Computed values

We ran DFT-PBE on WGeSiO6 [P2, No. 3] (+1% biaxial strain in the (001) plane) and found that its energy difference ΔE with respect to the unstrained lattice is 1.114 meV atom⁻¹ and its average in-plane stress (tensile positive) is 1.287 GPa.